tetragonal ZnHg2Cd2Se5 (I-4m2) ([001] axis strained uniaxially by +2%) was studied in Stillinger-Weber (force field), where its volume equals 27.0 Å³ per atom.

tetragonal Al4CuPt2 (I4/mmm) was studied in PBEsol, where its volume equals 14.9 Å³ per atom.

Within mBJ, orthorhombic AlY3O6 (Cmc21) (at p = 9 GPa) is found to have a calculated smallest direct gap of 6.040 eV.

monoclinic Ni3Pt3Ge4 (Cm) (at p = 2.5 GPa) was studied in r2SCAN, where its lattice constant a equals 11.79 Å, its lattice constant b equals 3.352 Å, its lattice constant c equals 7.272 Å, its density equals 12.15 g/cm³, its mean distance to the nearest neighbour equals 2.429 Å and its shortest distance from Pt to its first shell of neighbours equals 2.432 Å.